{"compound": "the reaction CH3CH(CH3)NCHCHNC(CH3)CH3* → CH3CH(CH3)NCHCHNC(CH2)CH3* + H* on Ni/Si-terminated NiSi(111)", "method": "optB88-vdW//rev-vdW-DF2", "remark": "the same calculation in rev-vdW-DF2 missed its lab check; the surface itself rearranges", "activation energy from the adsorbed reactant [eV]": 0.81}